Simulation summary

## rock-salt calcium telluride (space group Fm-3m)
r2SCAN meta-GGA results
magnetic moment: 0.00 μB per atom

## Sc4C3 (space group I-43d), temperature: 300
Boltzmann equation in PET-MAD, on a structure that the potential relaxed and DFT didn't results
mean lattice thermal conductivity at 300 K by the Boltzmann equation in a learned potential: 11.31 W/(m K)
lattice thermal conductivity in its best direction at 300 K by the Boltzmann equation in a learned potential: 11.31 W/(m K)
lattice thermal conductivity in its worst direction at 300 K by the Boltzmann equation in a learned potential: 11.31 W/(m K)
ratio of the best direction's lattice thermal conductivity to the worst's at 300 K by the Boltzmann equation in a learned potential: 1.00
mean lattice thermal conductivity with one isotope of each element at 300 K by the Boltzmann equation in a learned potential: 11.32 W/(m K)
mean width of the phonons, as a share of their frequency, at 300 K by the Boltzmann equation in a learned potential: 0.98 %

## NaBi4Mg2O4F9 (space group Cc)
HSE06 hybrid DFT results
computed band gap: 4.44 eV

## Fe2CoRh (space group Fm-3m)
DFT (PBEsol) results
phonon-limited resistivity at 300 K along the best direction: 3.92 μΩ cm
mean spin polarisation of a current that phonons alone scatter: 94 %
size of the mean spin polarisation of a current that phonons alone scatter: 94 %
largest spin polarisation along any direction of a current that phonons alone scatter: 94 %

## HgCdTe2 (space group P3m1)
r2SCAN meta-GGA results
density: 6.66 g/cm³
energy above competing phases: 9 meV/atom
cohesive energy: 1.89 eV/atom

## Rb2NaIn3Te6 (space group Ibam), gap: own, wavelength: 248, period: 100, width: 30, height: 150
r2SCAN+rVV10, with independent particles results
film's refractive index n at 248 nm: 2.63
film's extinction coefficient k at 248 nm: 1.87

## WBSe3(0001) surface (space group P-3m1)
r2SCAN+rVV10 results
surface energy: 0.14 J/m²

## MgSbSiF9 (space group R3c)
r2SCAN+rVV10 results
formation energy: -3.24 eV per atom

## Rb2SnTe4 (space group Pnma)
r2SCAN+rVV10 results
volume: 39.1 Å³ per atom

## Cs2NaNiPd2RhTe6 (space group C2/m)
r2SCAN+rVV10 results
volume: 29.6 Å³ per atom

## Ni2Al5Te2(0001) surface (space group P-3m1), spin-unpolarized
r2SCAN+rVV10 results
surface energy: 0.18 J/m²

## Li2PtSi (space group F-43m)
r2SCAN meta-GGA results
magnetic moment: 0.00 μB per atom